Formula & Space group & System & Method & Remark & Result \\
\hline
cubic LaCoO3 & Pm-3m & - & rSCAN & doubtful & largest spin moment on one atom 1.563 μB \\
triclinic ordered CdSe₀.₂₅Te₀.₇₅ & P1 & ordered Cm structure with 42% unlike-atom pairs & GGA-PBE & - & calculated band gap 0.56 eV \\
orthorhombic ordered SnS₀.₅Se₀.₅ & Pmmn & - & GGA-PBE & - & lattice constant a 4.195 Å; lattice constant b 5.974 Å; lattice constant c 8.394 Å; density 5.502 g/cm³; mean distance to the nearest neighbour 2.935 Å \\
trigonal Ge₇C & P3m1 & - & GGA-PBEsol & - & volume 20.2 Å³/atom \\